DFT results

Formula & Symmetry & Functional & Result \\
\hline
Sr$_{2}$CoRuO$_{6}$ & C2/m, no. 12 & r2SCAN+U & mean Bader charge (Sr) 1.64 e; mean Bader charge (Co) 1.75 e; mean Bader charge (Ru) 2.11 e; mean Bader charge (O) -1.19 e \\
Fe3Pd4Au & Pmma & r2SCAN meta-GGA & mean Bader charge (Fe) 0.67 e; mean Bader charge (Pd) -0.40 e; mean Bader charge (Au) -0.44 e \\
MnCo$_{2}$Zn & Imm2, no. 44 & r2SCAN meta-GGA & plasma frequency 5.59 eV; rms Fermi velocity 5.92 ×10⁵ m/s; resistivity times mean free path 12.4 ×10⁻¹⁶ Ω m²; lowest plasma frequency 5.29 eV; highest plasma frequency 5.90 eV; resistivity times mean free path along best axis 11.6 ×10⁻¹⁶ Ω m² \\
Ag13Ga5 & Pm & r2SCAN meta-GGA & resistivity times mean free path along worst axis 16.8 ×10⁻¹⁶ Ω m² \\
Ti$_{4}$SbN$_{2}$S & P$\bar{6}$m2, no. 187 & r2SCAN meta-GGA & reflectance (450 nm) 51 %; reflectance (550 nm) 53 %; reflectance (633 nm) 56 %; reflectance (650 nm) 56 % \\
Ba$_{3}$U$_{4}$O$_{12}$ & C2/m, no. 12 & r2SCAN+U & largest spin moment within a sphere 1.63 μB; best other order less best altermagnet -1.2 meV per magnetic atom \\
BaC$_{6}$ & P6$_{3}$/mmc, no. 194 & r2SCAN meta-GGA & unscreened plasma energy of free electrons 5.84 eV; least unscreened plasma energy over polarisations 3.17 eV; lowest plasmon 3.91 eV; width of clear window above plasmon 0.00 eV; plasmonic quality −ε1/ε2 at 633 nm 2.9; sunlight absorbed by an opaque piece 30 % \\
Nb$_{2}$Mn$_{3}$Si & P6$_{3}$/mmc, no. 194 & r2SCAN meta-GGA & quadrupole coupling size (Mn) 33.4 MHz; highest NQR line (Mn) 9.78 MHz; field gradient Vzz (Si) -3.14 ×10²¹ V/m²; field gradient's asymmetry (Si) 0.00 \\